First-principles data

rev-vdW-DF2 run on surface reaction SiH3SiH2SiH2_ads → SiH2SiH2_ads + SiH3_ads on tetragonal WSi2(112), Si termination (remark: this method missed its lab check) finished: activation barrier from the adsorbed reactant = 0.73 eV
PBEsol ΔSCF on r²SCAN+rVV10 geometries run on amorphous SiO2 with 4.1 OH groups/nm², O atom (bonded to C and Hf; one of 3 alike) of intact adsorbed Hf(OMe)4, adsorbate coverage of 0.69 per nm² (remark: its lab check passed, but had no case like this; one small patch, and a learned potential made the glass; the surface is metastable, as it has a lower form) finished: core-level O 1s binding energy (from the vacuum level of the adsorbate-free surface, calibrated to one measured line) = 536.86 eV, core-level O 1s binding-energy shift (relative to the substrate's own line) = -1.30 eV
scalar-relativistic MP2 run on isolated system of one neutral vanadium atom and one neutral cobalt atom, lowest-energy state found, with respect to the isolated atoms (remark: not checked against measurements; less sure, as one determinant describes the pair poorly; far from CCSD(T), as second order isn't enough) finished: interaction energy (1.3 Å apart) = 1.498 eV, interaction energy (1.4 Å apart) = -3.577 eV, interaction energy (1.6 Å apart) = -9.698 eV
HSE06 on r²SCAN geometries run on a-InGaZnO4 (low density, 4.75 g/cc), Ga atom (bonded to 4 O; 2.78 Å from the defect) at interstitial H (charge -1; as a hydroxyl; nearest metals Zn at 2.6 Å, Zn at 2.6 Å, In at 2.7 Å, Ga at 2.8 Å and Ga at 3.1 Å) (remark: such values missed their lab check; a learned potential made the glass; metals trap two of the electrons, and in HSE06 such forms are almost never as stable as charge +1) finished: quadrupole coupling C_Q of ⁷¹Ga = 13.5 MHz
RPBE + defect scattering theory run on PtSi [Pnma], substitutional H (H_Pt) in the off-centre configuration (remark: not checked against measurements; the crystal distorts easily, so it may depend on the cell; may depend on the cell's size) finished: residual resistivity in the dilute limit (averaged over directions) = 38.9 μΩ cm per at.%
r²SCAN+rVV10 run on wurtzite-structure AlN with 6.25% cation-site occupancy by hafnium and 2.08% charge-compensating metal-site vacancies, (0001) layer biaxially strained by -3%, one Al44Hf3N48 quasirandom cell, no configurational averaging (remark: not checked against measurements) finished: lattice constant a = 3.044 Å, lattice constant c = 5.088 Å
GGA-PBEsol run on polar orthorhombic (Pca21) HfO2 with Ta on 6.25% of the cation sites and N on 3.12% of the anion sites, stress-free, one quasi-random Hf30Ta2O62N2 cell, uniform polarization reversal with oxygen crossing the cation planes, through Pbcm (remark: not checked against measurements) finished: switching barrier = 166.2 meV per formula unit, energy of the reversed state relative to the start, with the dopants left in place = 4.4 meV per formula unit, spontaneous polarization (half the charge switched along c) = 67.6 μC/cm²
r²SCAN on HSE06 geometries run on monoclinic HfO2 [P21/c], interstitial B, charge +2, spin 1/2, about C1 symmetry, nucleus: Hf with 7 O at 2.05 to 2.27 Å, 2.91 Å from the atom with the most spin (remark: this charge is never the stable one; the isotropic part lacks core polarization) finished: isotropic ¹⁷⁷Hf hyperfine coupling a = 17.4 MHz, axial ¹⁷⁷Hf hyperfine coupling b (A∥ = a + 2b) = 5.44 MHz